DFT results

[r2SCAN] Ca1 In7 Pd2 [I4/mmm, #139]: plasma frequency = 5.64 eV, vF,rms = 9.52 ×10⁵ m/s, product of electrical resistivity ρ and carrier mean free path λ = 15.3 ×10⁻¹⁶ Ω m², smallest principal plasma frequency = 4.97 eV, largest principal value of ωp = 5.95 eV, resistivity–mean free path product along the best axis = 13.8 ×10⁻¹⁶ Ω m²
[r2SCAN] Nb4Co4Si7 [I4/mmm]: σ_abs/V for a small spherical nanoparticle in water at λ = 400–700 nm = 14 μm²/μm³, σ_abs/V for a small spherical nanoparticle in water at λ = 700–1350 nm = 5.2 μm²/μm³
[r2SCAN] YPdZn [Pnma] (remark: metallic, and in good metals electrons carry most of the heat): electron thermal conductivity ke at 300 K (WF law) = 27 W/m-K, K/G = 4.02, longitudinal elastic wave velocity (vl) = 4.17 km/s, transverse sound velocity = 1.80 km/s, Debye velocity = 2.04 km/s, Debye characteristic temperature = 226 K, κph,min = 0.60 W/m-K
[r2SCAN] In1 La1 Sr1 Zn1 [F4̄3m, #216]: distance between the nearest lanthanum and zinc atoms = 3.40 angstrom, distance between the nearest strontium and indium atoms = 3.40 angstrom, distance between the nearest strontium and zinc atoms = 3.40 angstrom
[r2SCAN+U] ZnMn(CO3)2 [R-3]: splitting between the top valence band and the next same-spin band = 0.04 eV
[r2SCAN] Si1 Sn1 Te2 Zr2 [P4̄m2, #115]: DOS at EF = 0.15 per eV per atom
[r2SCAN+U] Ba1 Cl1 F1 Mn1 O4 P1 [P2₁/c, #14]: n-type DOS effective mass = 2.0 m0, CB effective density of states at 300 K = 6.9e+19 cm⁻³, CB1–CB2 separation within the CBM spin channel = 1.21 eV, hole eff. mass = 3.7 m0, hole DOS effective mass = 4.0 m0, effective valence band density of states (300 K) = 2e+20 cm⁻³
[r2SCAN shifted to the HSE06 gap] O8 Sn1 Sr6 [Fm3̄m, #225]: long-wavelength refractive index = 1.79, electronic contribution to the dielectric constant = 3.21, 589 nm refractive index = 1.82, Abbe number Vd = 34, lowest photon energy with direct absorption coefficient α_dir ≥ 1 μm⁻¹ = 4.06 eV, computed blueshift of the absorption onset from the bandgap = 0.10 eV
[HSE06] Mn5SnCl12 [C2/m]: max abs(m) in Mn atomic spheres = 4.53 μB
[r2SCAN+rVV10] Cl1 Cs1 F2 Ge1 [P2₁/m, #11]: Vzz at the Cs nucleus = 4.21 ×10²¹ V/m², asymmetry parameter of the electric field gradient at Cs = 0.06, absolute value of eQV_zz/h at the cesium nucleus = 0.349 MHz, max. NQR freq. (Cs) = 0.075 MHz, Vzz at the Ge nucleus = -17.2 ×10²¹ V/m², asymmetry parameter of the electric field gradient at Ge = 0.25
[r2SCAN] Ag5CuS3 [C2/m]: volume per atom = 19.9 A^3/atom
[r2SCAN] Ca1 Ge2 Mg1 Rh1 [I4̄m2, #119]: mean Bader effective charge QB of Ca = 1.40 e, mean Bader effective charge QB of Mg = 1.58 e, mean Bader effective charge QB of Rh = -1.00 e, mean Bader effective charge QB of Ge = -0.99 e